crystal  case  method  remark  result
the aqueous oxidation of the Si-Si bond of SiH(OH)-SiH2 in the ring SiH(OH)(SiH2)3 (a cluster model of amorphous silicon) by H2O2  3 further explicit waters, etchant at 1 mol/L, multistep oxidation  r²SCAN-D4/SMD//B3LYP-D4  this method missed its lab check; the change with temperature is unreliable  log10(k_Eyring/s⁻¹) per bond at 80 °C with 1 mol/L etchant 4.7
surface step RuCl₂(CO)₃* + Si* → RuCl(CO)₃* + SiCl* on an Ru(0001) slab carrying 12.6 preadsorbed Si atoms per nm²  1.59 nm² cell  rev-vdW-DF2  the layer has a lower arrangement that the search missed; the barrier may be far too high, as the path may not begin at the reactant's lowest pose; the search may have missed a lower arrangement of the layer  stretched Ru-Cl bond length in the TS geometry (bond breaking) 2.51 Å; transition-state Cl–Si distance for the bond being formed 3.02 Å; modulus of the imaginary harmonic frequency of the transition structure on a rigid slab 24 cm^-1; net atomic Bader charges summed over the adsorbate in the transition state -1.19 e; ZPVE correction to the forward barrier height -0.01 eV
Ru solute at the CSL-matched Mo(110)‖Ti(0001) interface  most stable site, one solute atom per 1.05 nm², matched at 15:14 surface cells, rotated by 0.4°, Ti strained by 1.4% and -0.6%  DFT-r2SCAN  an idealized interface, with no sites tried inside the Ti; the partner has distorted  nearest Ti neighbour distance from the Ru solute 2.47 Å; nearest Mo neighbour distance from the Ru solute 2.70 Å; m_Hirshfeld of the Ru solute 0.01 μ_B; V_Vor(Ru solute) 14.8 Å3
bilayer of GaSe-type GaInS2 (S-Ga-In-S from the bottom) on SnS2 with its upper layer shifted 7/12 of the cell's long diagonal from AbC CaaC stacking  sites lettered from the bottom, anions in capitals, strained to a common lattice, AbC AbbA is at 1/3  r²SCAN+rVV10  not checked against measurements  energy relative to AbC AbbA stacking 7.68 meV per unit cell; d_int (distance between the layers' facing atomic planes) 3.171 Å; electrostatic potential step Δφ across the slab (vacuum above minus below) -397.5 mV